Simulation summary

Calculations on InN6Sc5 (C2/m) with optB88-vdW (remark: doubtful: it includes the strain energy of another functional's geometry) yield a formation energy from the elements of -1.78 eV per atom.